| formula | space group | method | enthalpy of formation [eV per atom] |
|---|---|---|---|
| HfMoSi4C6 | Pmm2, No. 25 | MS1 | 0.02 |